- monoclinic SrUMoO₆ (C2/c): r2SCAN+U shifted to the HSE06 gap computed absorption onset relative to the band gap 0.16 eV, direct absorption edge (α = 10 μm⁻¹) 2.68 eV, direct optical absorption coefficient α at λ = 589 nm 2.4 per μm, photovoltaic efficiency limit of a 0.5 μm film from direct optical transitions 18.9 %